crystal	space group	system	theory	result
Ca4ZrPd5	P4/mmm	(110) surface, 9.7 Å film	PET-MAD-S 1.6 (machine-learned potential)	surface energy 0.9 J/m²
ordered ZrSe<sub>1.5</sub>Te<sub>0.5</sub>	C2/m	ultrathin sheet, 2-layer-thick film	r2SCAN meta-GGA	ionization potential 5.3 eV
RhPt<sub>2</sub>	-	(001)-oriented film, ca. 12 Å thick, outermost platinum exchanged for iridium	r2SCAN meta-GGA	electron work function 5.5 eV
Pb<sub>2</sub>CdSeTe<sub>2</sub>	P3m1	(11-20) surface plane, film thickness 10.9 Å	DFT (PBEsol)	theoretical bandgap energy 0.9 eV